First-principles data

hydrogen-covered (110) surface of silicon, reaction GeH3SiH3(g) + H* → SiH3* + GeH4(g) (exchange with a surface group; the molecule's Si atom gives one of its own H atoms to the leaving group, and takes the surface's) at a surface Si atom, A_cell = 1.25 nm² / r2SCAN+rVV10 (remark: its k-points omit Γ, so the gap may be too wide) / lowest unoccupied level of the slab (after the step, with any gaseous product gone, relative to vacuum) -3.26 eV